Computed values

Ta5Tl3 (space group Cmmm) was studied in GGA-PBEsol, where its density equals 16.57 g/cm³, its mean distance to the nearest neighbour equals 2.901 Å, its lattice constant a equals 8.973 Å, its lattice constant b equals 9.040 Å, its lattice constant c equals 3.751 Å and its mean distance from Ta to its 12 nearest neighbours equals 3.009 Å.
ZrNi6Pt2 (space group Immm) was studied in r²SCAN, where its density equals 12.14 g/cm³, its mean distance to the nearest neighbour equals 2.550 Å, its lattice constant a equals 3.585 Å, its lattice constant b equals 7.852 Å, its lattice constant c equals 8.100 Å and its mean distance from Pt to its 12 nearest neighbours equals 2.615 Å.
Within GGA-PBEsol, EuZn2 (space group Imma) is found to have a density of 7.614 g/cm³, a mean distance to the nearest neighbour of 2.766 Å, a lattice constant a of 4.552 Å, a lattice constant b of 7.316 Å, a lattice constant c of 7.406 Å and a mean distance from Zn to its 10 nearest neighbours of 2.971 Å.
Fe2Co4Si3Ge (space group Pmm2) was studied in GGA-PBEsol, where its density equals 7.209 g/cm³, its mean distance to the nearest neighbour equals 2.334 Å, its lattice constant a equals 3.721 Å, its lattice constant b equals 4.813 Å, its lattice constant c equals 6.486 Å and its mean distance from Ge to its 6 nearest neighbours equals 2.348 Å.
Within r2SCAN+D3(BJ), In2PbGeTe2 (space group Cm) is found to have a density of 6.126 g/cm³, a mean distance to the nearest neighbour of 2.751 Å, a mean distance from Ge to its 4 nearest neighbours of 2.678 Å and a mean distance from Pb to its 4 nearest neighbours of 2.742 Å.
AlIn2GaN4 (space group I-4) was studied in r²SCAN, where its density equals 6.083 g/cm³, its mean distance to the nearest neighbour equals 1.971 Å, its lattice constant a equals 4.743 Å, its lattice constant c equals 9.278 Å, its mean distance from In to its 4 nearest neighbours equals 2.162 Å and its mean distance from Al to its 4 nearest neighbours equals 1.896 Å.
Within r²SCAN, Hf3ZrO8 (space group Pm) is found to have a density of 10.59 g/cm³, a mean distance to the nearest neighbour of 2.131 Å, a lattice constant a of 5.533 Å, a lattice constant b of 3.313 Å, a lattice constant c of 6.455 Å and a β of the conventional cell of 90.19 °.
Al4Ni (space group C2/m) was studied in GGA-PBEsol, where its density equals 3.617 g/cm³, its mean distance to the nearest neighbour equals 2.432 Å and its mean distance from Ni to its 8 nearest neighbours equals 2.433 Å.
CsKAl2Te4 (space group C2) was studied in r²SCAN, where its density equals 3.817 g/cm³, its mean distance to the nearest neighbour equals 2.934 Å, its lattice constant a equals 8.384 Å, its lattice constant b equals 12.93 Å, its lattice constant c equals 6.548 Å and its β of the conventional cell equals 115.6 °.
Mg2SnGe2O8 (space group C2/m) was studied in HSE, where its density equals 5.170 g/cm³, its mean distance to the nearest neighbour equals 1.934 Å, its lattice constant a equals 10.40 Å, its lattice constant b equals 5.756 Å, its lattice constant c equals 5.056 Å and its β of the conventional cell equals 110.8 °.
Ta4SeS11 (space group Pm) was studied in r2SCAN+D3(BJ), where its density equals 6.356 g/cm³, its mean distance to the nearest neighbour equals 2.469 Å, its lattice constant a equals 9.468 Å, its lattice constant b equals 3.394 Å, its lattice constant c equals 9.821 Å and its β of the conventional cell equals 107.0 °.
Hf2Fe2Ir4Co3NiGa4 (space group Fmm2) was studied in GGA-PBEsol, where its density equals 13.62 g/cm³, its mean distance to the nearest neighbour equals 2.545 Å, its lattice constant a equals 7.956 Å, its lattice constant b equals 7.977 Å, its lattice constant c equals 13.46 Å and its mean distance from Co to its 13 nearest neighbours equals 2.710 Å.